Calculated properties

[r²SCAN+rVV10] B2F4 (space group P21/c), (012) surface: surface energy = 0.17 J/m2
[r²SCAN] Al2 Ir2 La1 (space group #129), (001) slab: surface energy = 1.54 J/m2
[r²SCAN] C1 Pb1 Tm3 (space group #221), (110) slab: surface energy = 1.37 J/m2
[r²SCAN] O6 Sb1 Ti1 Tl1 (space group #149), (0001) slab: surface energy = 0.88 J/m2
[r²SCAN] bismuth tetroxide (BiO2) (space group #15), (110) slab: surface energy = 0.65 J/m2
[r²SCAN] Ca2 La1 Si4 (space group #71), (001) slab: surface energy = 0.58 J/m2
[GGA-PBEsol] Ga2 Mg1 Y2 (space group #127), (201) slab: surface energy = 1.19 J/m2
[r²SCAN] Nb1 O4 Pu1 (space group #15), (010) slab: surface energy = 0.70 J/m2
[r²SCAN+rVV10] As3 Mg2 P1 Sn2 (space group #5), (100) slab: surface energy = 0.87 J/m2
[r²SCAN] Bi4 Ca1 O9 (space group #13), (11-1) slab: surface energy = 0.59 J/m2
[r²SCAN+rVV10] HgZn2Te3 (space group Imm2), (310) surface: surface energy = 0.44 J/m2
[r²SCAN+rVV10] Ge1 Sb1 Te3 (space group #148), (0001) slab: surface energy = 0.15 J/m2
[r²SCAN] Ni2 Ta1 (space group #139), (103) slab, treated as non-magnetic: surface energy = 2.91 J/m2
[r²SCAN] Ca1 O4 Rh2 (space group #62), (001) slab: surface energy = 1.67 J/m2
[r²SCAN] half-Heusler ScPtSb (space group F-43m), (210) surface: surface energy = 1.46 J/m2
[r²SCAN] Li2SrAl2Sn2 (space group R-3m), (0001) surface: surface energy = 0.75 J/m2
[r²SCAN] Al1 Cu2 In1 Te4 (space group #82), (100) slab: surface energy = 0.61 J/m2
[r²SCAN] Hg2 Mg3 Se5 (space group #5), (30-2) slab: surface energy = 0.39 J/m2
[r²SCAN+rVV10] O1 Sb3 Sr6 (space group #36), (110) slab: surface energy = 0.53 J/m2
[r²SCAN+rVV10] Pd5 Te1 (space group #12), (023) slab: surface energy = 1.42 J/m2
[r²SCAN+U] dicopper trioxide (Cu2O3) (space group #167), (10-14) slab: surface energy = 0.75 J/m2
[r²SCAN] Y2Mn5Co12 (space group R-3m), (11-20) surface: surface energy = 1.86 J/m2
[r²SCAN] O4 Ru1 Sr1 (space group #88), (112) slab: surface energy = 0.55 J/m2
[r²SCAN+rVV10] Mn1 Se4 Zn3 (space group #215), (331) slab: surface energy = 0.71 J/m2
[r²SCAN] Co4 Fe5 Ge1 (space group #12), (510) slab: surface energy = 2.40 J/m2
[r²SCAN] Ga3 Mg1 Pr1 (space group #63), (170) slab: surface energy = 0.93 J/m2
[r²SCAN] P2 Pt1 Si3 (space group #1), (101) slab (remark: may be polar): surface energy = 1.46 J/m2
[r²SCAN] Y3Cu2Ga9 (space group Immm), (001) surface: surface energy = 1.15 J/m2
[r²SCAN] C1 Nb1 Ti3 (space group #12), (001) slab: surface energy = 2.23 J/m2
[r²SCAN] Ta13 W3 (space group #38), (011) slab: surface energy = 2.85 J/m2
[r²SCAN] Cu3 P1 S1 Se3 (space group #8), (010) slab: surface energy = 0.45 J/m2
[r²SCAN] Ta4CN (space group C2/m), (40-1) surface: surface energy = 2.96 J/m2